Simulation summary

monoclinic HfO$_{2}$ in P2$_{1}$/c, $\mathrm{La_{Hf}}$–$\mathrm{C_{O}}$ pair, charge 0, spin 1/2, on the O site with 4 Hf at a mean 2.20 Å, about C1 symmetry, nucleus: La with 6 O at 2.24 to 2.45 Å and 1 C at 2.56 Å, part of the defect, 2.56 Å from the atom with the most spin / DFT-HSE06 / net spin on the atom (in its Voronoi cell) 0.027 electrons / net s spin on the atom (in its PAW sphere) 0.001 electrons / net p spin on the atom (in its PAW sphere) 0.006 electrons / net d spin on the atom (in its PAW sphere) 0.011 electrons / net f spin on the atom (in its PAW sphere) 0.004 electrons